- ordered In0.25Al0.5Ga0.25P0.75Sb0.25 (Pm): MACE-MPA-0+D3(BJ) (machine-learned potential) G_Hill 32.43 GPa, polycrystalline Young's modulus (Hill) 85.34 GPa, highest Γ-point phonon frequency of the simulation cell 435.2 cm⁻¹, mixing energy relative to InGa3P3Sb and InAl3P3Sb in the Pm structure -1.217 meV/atom, Poisson's ratio νH in the Hill approximation 0.316, empirically estimated Vickers hardness 4.897 GPa
- LaNiO6I (P312), (11-20) surface, 10.4 Å film: DFT-r2SCAN ionization energy 6.1 eV